Simulation summary

formula	space group	system	theory	remark	result
wurtzite gallium mononitride	P6$_3$mc, hexagonal	substitutional Zn impurity at the Ga site neighboring a substitutional Zn impurity at the Ga site ($\mathrm{Zn_{Ga}}$–$\mathrm{Zn_{Ga}}$), charge -1, spin 1/2, about Cs symmetry, nucleus: Ga with 4 N at 1.93 to 1.95 Å, 1.93 Å from the atom with the most spin	HSE06	-	quadrupole coupling eQVzz/h of ⁶⁹Ga -3.12 MHz; field-gradient asymmetry η 0.69; net spin on the atom (in its Voronoi cell) -0.004 electrons; net s spin on the atom (in its PAW sphere) -0.005 electrons; net p spin on the atom (in its PAW sphere) -0.010 electrons; net d spin on the atom (in its PAW sphere) 0.008 electrons
N on Ge's site with added H near the interface of GeO2 on Ge(001)	-	4.0 Å into the Ge from interface 1	TASK	one site in one model; the same calculation in HSE06 missed its lab check	transition level above valence band of Ge (0/-2) 0.38 eV
reaction MoO2I2(g) + 7/3 BH3(g) → Mo(s) + 1/3 BI3(g) + 2 BH2OH(g) + HI(g)	-	-	CCSD(T) with measured sublimation enthalpies	-	reaction enthalpy at 298 K -3.79 eV
Co(CO)$_3$(NO)* → Co(CO)$_2$(NO)* + CO* on Si-terminated CoSi$_2$(111) with 5.4 CH$_3$ nm⁻² preadsorbed	-	in-plane cell area 1.12 nm²	harmonic transition-state theory on r2SCAN+rVV10//rev-vdW-DF2	the same calculation in rev-vdW-DF2 missed its lab check on clean surfaces' barriers; the surface itself rearranges; may be too fast, as any rise to the separated fragments isn't counted	log10 of the forward rate constant in s⁻¹ (200 °C) 3.2; log10 of the forward rate constant in s⁻¹ (300 °C) 4.8; log10 of the forward rate constant in s⁻¹ (400 °C) 5.9
wurtzite AlN	P63mc	Hf on Al's site next to interstitial H, charge +1, spin 1/2, about Cs symmetry, nucleus: Hf with 5 N at 2.03 to 2.92 Å and 1 H at 2.08 Å, part of the defect, 2.08 Å from the atom with the most spin	HSE06	this charge is never the stable one; the isotropic part lacks core polarization	isotropic ¹⁷⁷Hf hyperfine coupling a -21.8 MHz; axial ¹⁷⁷Hf hyperfine coupling b (A∥ = a + 2b) 11.6 MHz
elementary step WCl* → W* + Cl* over the silicon-terminated (112) facet of tetragonal WSi$_2$ with iodine preadsorbed at 4.8 atoms nm⁻²	-	in-plane cell area 1.24 nm²	optB88-vdW//rev-vdW-DF2	the same calculation in rev-vdW-DF2 missed its lab check on clean surfaces' barriers; the saddle has no imaginary mode on a rigid slab; the surface itself rearranges; the layer rearranges into a higher form than its reference, and a lower one may exist	activation barrier from the adsorbed reactant 0.41 eV; energy of the transition state less that on the clean surface, both relative to the gas -0.18 eV
diffusion of subsurface F toward the Ni/Si-terminated NiSi(111) surface	-	axis order b < a < c, weakest-bound atom of the adsorbed F layer, 5.2 nm⁻² or 4 per cell, with the others on the surface, most stable site (depth 2.15–4.3 Å) to most stable site (depth ≤ 2.15 Å)	rev-vdW-DF2 + harmonic transition-state theory	not checked against measurements	log10 of the rate constant in s⁻¹ (200 °C) 4.5; log10 of the rate constant in s⁻¹ (300 °C) 5.9; log10 of the rate constant in s⁻¹ (400 °C) 6.9
densified amorphous SiO$_2$ network	-	reaction Si-O + HCl → Si-Cl + H-O of one molecule with one Si-O bond, attack on Si bonded to 4 O, cleaving one typical 1.63 Å bond to O that bridges 2 Si at 124°	r2SCAN+rVV10	this method missed its lab check on reaction energies; the glass is a bond-switching model; the attacked bond doesn't fully break	free energy of reaction (each gas at 1 bar, 25 °C) 2.42 eV; free energy of reaction (each gas at 1 bar, 400 °C) 3.04 eV; free energy of reaction (each gas at 1 bar, 900 °C) 3.83 eV